First-principles data

formula, case, functional, remark, result
"zb-GaN:Li,Si with Li on 4.17% and Si on 8.33% of cation sites", "stress-free, one quasi-random Ga42Si4Li2N48 cell", r²SCAN, not checked against measurements, a-axis lattice constant 4.472 Å
layered hexagonal (held flat) ZnO with Na on 25% of the cation sites and Al on 25% of the cation sites, "stress-free, one quasi-random Zn24Na12Al12O48 cell", r2SCAN+rVV10, not checked against measurements, a-axis lattice constant 3.483 Å; c 4.280 Å
"bismuth- and potassium-codoped perovskite CaTiO₃, 1 Bi and 1 K for Ca per 8 formula units", "lowest arrangement found, stress-free, space group Pm, pseudocubic axes a ≤ b ≤ c", PBEsol, not checked against measurements; functionals give different space groups, a-axis lattice constant 3.803 Å; b-axis lattice constant 3.844 Å; lattice constant c 3.896 Å; V_cell/Z 56.95 Å^3
wurtzite ZnS with Cd on 50% of the cation sites, "stress-free, one quasi-random Zn24Cd24S48 cell", r²SCAN, not checked against measurements, a-axis lattice constant 3.982 Å; c 6.502 Å